Calculations on an As_Ga center in β-gallia (octahedral Ga site, neutral, 1e20 defects/cm³) with HSE06 (partly with r2SCAN force constants) + T-matrix and Boltzmann transport (remark: the same calculation in r2SCAN missed its lab check; the longest shear waves are probably too slow) yield a mean phonon-defect scattering rate τ⁻¹ at 1 THz from the force-constant perturbation VK alone of 0.13 ns⁻¹.
Calculations on Zr on C's site in 4H-SiC in P63mc (4H polytype, quasi-cubic (k) C site, charge +2, Zr relaxed off the site, no free-carrier scattering, 1e20 defects/cm³) with r2SCAN + T-matrix and Boltzmann transport (remark: this method missed its lab check on dopants that give free carriers; the defect's scattering is probably a little low) yield a mean phonon-defect scattering rate τ⁻¹ at 2 THz from the force-constant perturbation VK alone of 0.63 ns⁻¹, a mean phonon-defect scattering rate τ⁻¹ at 3 THz from the force-constant perturbation VK alone of 4.1 ns⁻¹, a mean phonon-defect scattering rate τ⁻¹ at 4 THz from the force-constant perturbation VK alone of 29 ns⁻¹, a mean phonon-defect scattering rate τ⁻¹ at 6 THz from the force-constant perturbation VK alone of 140 ns⁻¹, a mean phonon-defect scattering rate τ⁻¹ at 8 THz from the force-constant perturbation VK alone of 190 ns⁻¹ and a mean phonon-defect scattering rate τ⁻¹ at 12 THz from the force-constant perturbation VK alone of 230 ns⁻¹.
Calculations on a Ti_In center in zinc blende indium monophosphide (charge +1, no free-carrier scattering, 1e20 defects/cm³) with r2SCAN + T-matrix and Boltzmann transport (remark: this method missed its lab check on dopants that give free carriers; the defect's scattering is probably a little low) yield a mean phonon-defect scattering rate τ⁻¹ at 0.5 THz from the force-constant perturbation VK alone of 0.039 ns⁻¹, a mean phonon-defect scattering rate τ⁻¹ at 1 THz from the force-constant perturbation VK alone of 1.0 ns⁻¹, a mean phonon-defect scattering rate τ⁻¹ at 1.5 THz from the force-constant perturbation VK alone of 9.1 ns⁻¹, a mean phonon-defect scattering rate τ⁻¹ at 2 THz from the force-constant perturbation VK alone of 30 ns⁻¹ and a mean phonon-defect scattering rate τ⁻¹ at 3 THz from the force-constant perturbation VK alone of 28 ns⁻¹.
With HSE06 (partly with r2SCAN force constants) + T-matrix and Boltzmann transport, we obtain for a H_i center in w-aluminium nitride (charge +1, no free-carrier scattering, 1e20 defects/cm³) (remark: the same calculation in r2SCAN missed its lab check on dopants that give free carriers; the defect's scattering is probably a little low; rough, as an atom is too loosely held to be harmonic) a mean phonon-defect scattering rate τ⁻¹ at 2 THz from the force-constant perturbation VK alone of 8.2 ns⁻¹, a mean phonon-defect scattering rate τ⁻¹ at 3 THz from the force-constant perturbation VK alone of 130 ns⁻¹, a mean phonon-defect scattering rate τ⁻¹ at 4 THz from the force-constant perturbation VK alone of 390 ns⁻¹, a mean phonon-defect scattering rate τ⁻¹ at 6 THz from the force-constant perturbation VK alone of 91 ns⁻¹, a mean phonon-defect scattering rate τ⁻¹ at 8 THz from the force-constant perturbation VK alone of 100 ns⁻¹ and a mean phonon-defect scattering rate τ⁻¹ at 12 THz from the force-constant perturbation VK alone of 130 ns⁻¹.
Calculations on a Pd_Al center in sapphire (aluminium oxide) (charge +1, no free-carrier scattering, 1e20 defects/cm³) with r2SCAN + T-matrix and Boltzmann transport (remark: this method missed its lab check on dopants that give free carriers; the defect's scattering is probably a little low) yield a mean phonon-defect scattering rate τ⁻¹ at 2 THz from the force-constant perturbation VK alone of 0.20 ns⁻¹, a mean phonon-defect scattering rate τ⁻¹ at 3 THz from the force-constant perturbation VK alone of 1.1 ns⁻¹, a mean phonon-defect scattering rate τ⁻¹ at 4 THz from the force-constant perturbation VK alone of 3.4 ns⁻¹, a mean phonon-defect scattering rate τ⁻¹ at 6 THz from the force-constant perturbation VK alone of 16 ns⁻¹, a mean phonon-defect scattering rate τ⁻¹ at 8 THz from the force-constant perturbation VK alone of 34 ns⁻¹ and a mean phonon-defect scattering rate τ⁻¹ at 12 THz from the force-constant perturbation VK alone of 87 ns⁻¹.
Calculations on an O_i center in c-boron nitride (charge -2, no free-carrier scattering, 1e20 defects/cm³) with PBEsol (partly with r2SCAN force constants) + T-matrix and Boltzmann transport (remark: the same calculation in r2SCAN missed its lab check on dopants that give free carriers; the defect's scattering is probably a little low) yield a mean phonon-defect scattering rate τ⁻¹ at 3 THz from the force-constant perturbation VK alone of 0.96 ns⁻¹, a mean phonon-defect scattering rate τ⁻¹ at 4 THz from the force-constant perturbation VK alone of 3.2 ns⁻¹, a mean phonon-defect scattering rate τ⁻¹ at 6 THz from the force-constant perturbation VK alone of 19 ns⁻¹, a mean phonon-defect scattering rate τ⁻¹ at 8 THz from the force-constant perturbation VK alone of 68 ns⁻¹, a mean phonon-defect scattering rate τ⁻¹ at 12 THz from the force-constant perturbation VK alone of 290 ns⁻¹ and a mean phonon-defect scattering rate τ⁻¹ at 16 THz from the force-constant perturbation VK alone of 240 ns⁻¹.
Calculations on a Zn_Ga center in wurtzite gallium mononitride in P63mc (charge -1, no free-carrier scattering, 1e20 defects/cm³) with HSE06 (partly with r2SCAN force constants) + T-matrix and Boltzmann transport (remark: the same calculation in r2SCAN missed its lab check on dopants that give free carriers; the defect's scattering is probably a little low) yield a mean phonon-defect scattering rate τ⁻¹ at 1 THz from the force-constant perturbation VK alone of 0.012 ns⁻¹, a mean phonon-defect scattering rate τ⁻¹ at 1.5 THz from the force-constant perturbation VK alone of 0.060 ns⁻¹, a mean phonon-defect scattering rate τ⁻¹ at 2 THz from the force-constant perturbation VK alone of 0.19 ns⁻¹, a mean phonon-defect scattering rate τ⁻¹ at 3 THz from the force-constant perturbation VK alone of 1.4 ns⁻¹, a mean phonon-defect scattering rate τ⁻¹ at 4 THz from the force-constant perturbation VK alone of 14 ns⁻¹ and a mean phonon-defect scattering rate τ⁻¹ at 6 THz from the force-constant perturbation VK alone of 28 ns⁻¹.
Calculations on Pd on Ga's site in zinc-blende GaAs in F-43m (charge -1, no free-carrier scattering, 1e20 defects/cm³) with HSE06 (partly with r2SCAN force constants) + T-matrix and Boltzmann transport (remark: the same calculation in r2SCAN missed its lab check on dopants that give free carriers; the defect's scattering is probably a little low; rough, as its electronic state depends on the k-points; rough, as an atom is too loosely held to be harmonic; the force constants are rough) yield a mean phonon-defect scattering rate τ⁻¹ at 0.5 THz from the force-constant perturbation VK alone of 0.26 ns⁻¹, a mean phonon-defect scattering rate τ⁻¹ at 1 THz from the force-constant perturbation VK alone of 11 ns⁻¹, a mean phonon-defect scattering rate τ⁻¹ at 1.5 THz from the force-constant perturbation VK alone of 38 ns⁻¹, a mean phonon-defect scattering rate τ⁻¹ at 2 THz from the force-constant perturbation VK alone of 79 ns⁻¹, a mean phonon-defect scattering rate τ⁻¹ at 3 THz from the force-constant perturbation VK alone of 57 ns⁻¹ and a mean phonon-defect scattering rate τ⁻¹ at 4 THz from the force-constant perturbation VK alone of 11 ns⁻¹.
Calculations on interstitial Cu in C in Fd-3m (charge +1, no free-carrier scattering, 1e20 defects/cm³) with PBEsol (partly with r2SCAN force constants) + T-matrix and Boltzmann transport (remark: the same calculation in r2SCAN missed its lab check on dopants that give free carriers; from a small supercell, whose images affect the defect strongly; rough, as a distortion around the defect is nearly unstable) yield a mean phonon-defect scattering rate τ⁻¹ at 4 THz from the force-constant perturbation VK alone of 2400 ns⁻¹, a mean phonon-defect scattering rate τ⁻¹ at 6 THz from the force-constant perturbation VK alone of 290 ns⁻¹, a mean phonon-defect scattering rate τ⁻¹ at 8 THz from the force-constant perturbation VK alone of 180 ns⁻¹, a mean phonon-defect scattering rate τ⁻¹ at 12 THz from the force-constant perturbation VK alone of 130 ns⁻¹, a mean phonon-defect scattering rate τ⁻¹ at 16 THz from the force-constant perturbation VK alone of 230 ns⁻¹ and a mean phonon-defect scattering rate τ⁻¹ at 24 THz from the force-constant perturbation VK alone of 240 ns⁻¹.
With HSE06 (partly with r2SCAN force constants) + T-matrix and Boltzmann transport, we obtain for W on In's site in bixbyite In2O3 in Ia-3 (C2-symmetric In site, charge +3, no free-carrier scattering, 1e20 defects/cm³) (remark: the same calculation in r2SCAN missed its lab check on dopants that give free carriers; the defect's scattering is probably a little low) a mean phonon-defect scattering rate τ⁻¹ at 0.5 THz from the force-constant perturbation VK alone of 0.079 ns⁻¹, a mean phonon-defect scattering rate τ⁻¹ at 1 THz from the force-constant perturbation VK alone of 1.2 ns⁻¹, a mean phonon-defect scattering rate τ⁻¹ at 1.5 THz from the force-constant perturbation VK alone of 5.9 ns⁻¹, a mean phonon-defect scattering rate τ⁻¹ at 2 THz from the force-constant perturbation VK alone of 22 ns⁻¹, a mean phonon-defect scattering rate τ⁻¹ at 3 THz from the force-constant perturbation VK alone of 120 ns⁻¹ and a mean phonon-defect scattering rate τ⁻¹ at 4 THz from the force-constant perturbation VK alone of 120 ns⁻¹.
Calculations on vanadium at the Ge position in zinc blende Ge0.5Si0.5 in F-43m (ordered model, charge -1, 2 unpaired electrons, no free-carrier scattering, 1e20 defects/cm³) with r2SCAN + T-matrix and Boltzmann transport (remark: this method missed its lab check on dopants that give free carriers; leaves out scattering by the defect's spin or reorientation; the real, disordered material conducts heat much less well) yield a mean phonon-defect scattering rate τ⁻¹ at 0.5 THz from the force-constant perturbation VK alone of 0.030 ns⁻¹, a mean phonon-defect scattering rate τ⁻¹ at 1 THz from the force-constant perturbation VK alone of 0.52 ns⁻¹, a mean phonon-defect scattering rate τ⁻¹ at 1.5 THz from the force-constant perturbation VK alone of 3.1 ns⁻¹, a mean phonon-defect scattering rate τ⁻¹ at 2 THz from the force-constant perturbation VK alone of 15 ns⁻¹, a mean phonon-defect scattering rate τ⁻¹ at 3 THz from the force-constant perturbation VK alone of 120 ns⁻¹ and a mean phonon-defect scattering rate τ⁻¹ at 4 THz from the force-constant perturbation VK alone of 59 ns⁻¹.
Calculations on Zn on Si's site in beta-Si3N4 in P63/m (charge -2, no free-carrier scattering, 1e20 defects/cm³) with HSE06 (partly with r2SCAN force constants) + T-matrix and Boltzmann transport (remark: the same calculation in r2SCAN missed its lab check on dopants that give free carriers; the defect's scattering is probably a little low; this method makes the pure crystal's conductivity far too high) yield a mean phonon-defect scattering rate τ⁻¹ at 2 THz from the force-constant perturbation VK alone of 0.61 ns⁻¹, a mean phonon-defect scattering rate τ⁻¹ at 3 THz from the force-constant perturbation VK alone of 9.1 ns⁻¹, a mean phonon-defect scattering rate τ⁻¹ at 4 THz from the force-constant perturbation VK alone of 15 ns⁻¹, a mean phonon-defect scattering rate τ⁻¹ at 6 THz from the force-constant perturbation VK alone of 150 ns⁻¹, a mean phonon-defect scattering rate τ⁻¹ at 8 THz from the force-constant perturbation VK alone of 180 ns⁻¹ and a mean phonon-defect scattering rate τ⁻¹ at 12 THz from the force-constant perturbation VK alone of 130 ns⁻¹.
With PBEsol (partly with r2SCAN force constants) + T-matrix and Boltzmann transport, we obtain for a Fe_i center in diamond cubic elemental silicon (neutral, 2 unpaired electrons, 1e20 defects/cm³) (remark: the same calculation in r2SCAN missed its lab check; leaves out scattering by the defect's spin or reorientation; from a small supercell, whose images affect the defect strongly) a mean phonon-defect scattering rate τ⁻¹ at 1 THz from the force-constant perturbation VK alone of 0.0054 ns⁻¹, a mean phonon-defect scattering rate τ⁻¹ at 1.5 THz from the force-constant perturbation VK alone of 0.031 ns⁻¹, a mean phonon-defect scattering rate τ⁻¹ at 2 THz from the force-constant perturbation VK alone of 0.13 ns⁻¹, a mean phonon-defect scattering rate τ⁻¹ at 3 THz from the force-constant perturbation VK alone of 8.8 ns⁻¹, a mean phonon-defect scattering rate τ⁻¹ at 4 THz from the force-constant perturbation VK alone of 44 ns⁻¹ and a mean phonon-defect scattering rate τ⁻¹ at 6 THz from the force-constant perturbation VK alone of 58 ns⁻¹.
With r2SCAN + T-matrix and Boltzmann transport, we obtain for a F_i center in wurtzite zinc monoxide (charge -1, no free-carrier scattering, 1e20 defects/cm³) (remark: this method missed its lab check on dopants that give free carriers; the defect's scattering is probably a little low) a mean phonon-defect scattering rate τ⁻¹ at 1.5 THz from the force-constant perturbation VK alone of 2.2 ns⁻¹, a mean phonon-defect scattering rate τ⁻¹ at 2 THz from the force-constant perturbation VK alone of 6.4 ns⁻¹, a mean phonon-defect scattering rate τ⁻¹ at 3 THz from the force-constant perturbation VK alone of 41 ns⁻¹ and a mean phonon-defect scattering rate τ⁻¹ at 4 THz from the force-constant perturbation VK alone of 57 ns⁻¹.
With r2SCAN + T-matrix and Boltzmann transport, we obtain for a Zn_i center in cubic gallium monophosphide (charge +2, no free-carrier scattering, 1e20 defects/cm³) (remark: this method missed its lab check on dopants that give free carriers; the defect's scattering is probably a little low) a mean phonon-defect scattering rate τ⁻¹ at 0.5 THz from the force-constant perturbation VK alone of 0.0029 ns⁻¹, a mean phonon-defect scattering rate τ⁻¹ at 1 THz from the force-constant perturbation VK alone of 0.063 ns⁻¹, a mean phonon-defect scattering rate τ⁻¹ at 1.5 THz from the force-constant perturbation VK alone of 0.58 ns⁻¹, a mean phonon-defect scattering rate τ⁻¹ at 2 THz from the force-constant perturbation VK alone of 4.8 ns⁻¹ and a mean phonon-defect scattering rate τ⁻¹ at 3 THz from the force-constant perturbation VK alone of 53 ns⁻¹.
With r2SCAN + T-matrix and Boltzmann transport, we obtain for a H_As center in zinc blende indium monoarsenide (charge +2, H relaxed off the site, like an interstitial beside a vacancy, no free-carrier scattering, 1e20 defects/cm³) (remark: this method missed its lab check on dopants that give free carriers; the defect's scattering is probably a little low; the host's gap nearly or wholly closes in this functional) a mean phonon-defect scattering rate τ⁻¹ at 0.5 THz from the force-constant perturbation VK alone of 0.82 ns⁻¹, a mean phonon-defect scattering rate τ⁻¹ at 1 THz from the force-constant perturbation VK alone of 51 ns⁻¹, a mean phonon-defect scattering rate τ⁻¹ at 1.5 THz from the force-constant perturbation VK alone of 79 ns⁻¹ and a mean phonon-defect scattering rate τ⁻¹ at 2 THz from the force-constant perturbation VK alone of 86 ns⁻¹.
Calculations on a Ge_In center in w-indium mononitride (charge +1, no free-carrier scattering, 1e20 defects/cm³) with r2SCAN + T-matrix and Boltzmann transport (remark: this method missed its lab check on dopants that give free carriers; the defect's scattering is probably a little low) yield a mean phonon-defect scattering rate τ⁻¹ at 0.5 THz from the force-constant perturbation VK alone of 0.0093 ns⁻¹, a mean phonon-defect scattering rate τ⁻¹ at 1 THz from the force-constant perturbation VK alone of 0.14 ns⁻¹, a mean phonon-defect scattering rate τ⁻¹ at 1.5 THz from the force-constant perturbation VK alone of 0.76 ns⁻¹, a mean phonon-defect scattering rate τ⁻¹ at 2 THz from the force-constant perturbation VK alone of 2.7 ns⁻¹, a mean phonon-defect scattering rate τ⁻¹ at 3 THz from the force-constant perturbation VK alone of 25 ns⁻¹ and a mean phonon-defect scattering rate τ⁻¹ at 4 THz from the force-constant perturbation VK alone of 37 ns⁻¹.
Calculations on an Au_i center in diamond-cubic germanium in Fd-3m (charge +1, no free-carrier scattering, 1e20 defects/cm³) with HSE06 (partly with r2SCAN force constants) + T-matrix and Boltzmann transport (remark: the same calculation in r2SCAN missed its lab check on dopants that give free carriers; rough, as an atom is too loosely held to be harmonic) yield a mean phonon-defect scattering rate τ⁻¹ at 0.5 THz from the force-constant perturbation VK alone of 0.038 ns⁻¹, a mean phonon-defect scattering rate τ⁻¹ at 1 THz from the force-constant perturbation VK alone of 0.74 ns⁻¹, a mean phonon-defect scattering rate τ⁻¹ at 1.5 THz from the force-constant perturbation VK alone of 13 ns⁻¹, a mean phonon-defect scattering rate τ⁻¹ at 2 THz from the force-constant perturbation VK alone of 81 ns⁻¹, a mean phonon-defect scattering rate τ⁻¹ at 3 THz from the force-constant perturbation VK alone of 72 ns⁻¹ and a mean phonon-defect scattering rate τ⁻¹ at 4 THz from the force-constant perturbation VK alone of 97 ns⁻¹.
Calculations on an Al_In center in IGZO (ZnInGaO4) in R3m (ordered model, neutral, 1e20 defects/cm³) with r2SCAN + T-matrix and Boltzmann transport (remark: this method missed its lab check; the real, disordered material conducts heat much less well) yield a mean phonon-defect scattering rate τ⁻¹ at 0.5 THz from the force-constant perturbation VK alone of 0.0043 ns⁻¹, a mean phonon-defect scattering rate τ⁻¹ at 1 THz from the force-constant perturbation VK alone of 0.063 ns⁻¹, a mean phonon-defect scattering rate τ⁻¹ at 1.5 THz from the force-constant perturbation VK alone of 0.31 ns⁻¹, a mean phonon-defect scattering rate τ⁻¹ at 2 THz from the force-constant perturbation VK alone of 0.91 ns⁻¹, a mean phonon-defect scattering rate τ⁻¹ at 3 THz from the force-constant perturbation VK alone of 18 ns⁻¹ and a mean phonon-defect scattering rate τ⁻¹ at 4 THz from the force-constant perturbation VK alone of 14 ns⁻¹.
With HSE06 (partly with r2SCAN force constants) + T-matrix and Boltzmann transport, we obtain for a Be_Mg center in magnesium monoxide (MgO) in Fm-3m (neutral, Be relaxed off the site, 1e20 defects/cm³) (remark: the same calculation in r2SCAN missed its lab check) a mean phonon-defect scattering rate τ⁻¹ at 2 THz from the force-constant perturbation VK alone of 0.54 ns⁻¹, a mean phonon-defect scattering rate τ⁻¹ at 3 THz from the force-constant perturbation VK alone of 3.2 ns⁻¹, a mean phonon-defect scattering rate τ⁻¹ at 4 THz from the force-constant perturbation VK alone of 16 ns⁻¹, a mean phonon-defect scattering rate τ⁻¹ at 6 THz from the force-constant perturbation VK alone of 160 ns⁻¹, a mean phonon-defect scattering rate τ⁻¹ at 8 THz from the force-constant perturbation VK alone of 91 ns⁻¹ and a mean phonon-defect scattering rate τ⁻¹ at 12 THz from the force-constant perturbation VK alone of 130 ns⁻¹.
Calculations on a P_Al center in zinc blende aluminium antimonide (neutral, 1e20 defects/cm³) with r2SCAN + T-matrix and Boltzmann transport (remark: this method missed its lab check) yield a mean phonon-defect scattering rate τ⁻¹ at 0.5 THz from the force-constant perturbation VK alone of 0.48 ns⁻¹, a mean phonon-defect scattering rate τ⁻¹ at 1 THz from the force-constant perturbation VK alone of 15 ns⁻¹, a mean phonon-defect scattering rate τ⁻¹ at 1.5 THz from the force-constant perturbation VK alone of 190 ns⁻¹, a mean phonon-defect scattering rate τ⁻¹ at 2 THz from the force-constant perturbation VK alone of 70 ns⁻¹ and a mean phonon-defect scattering rate τ⁻¹ at 3 THz from the force-constant perturbation VK alone of 46 ns⁻¹.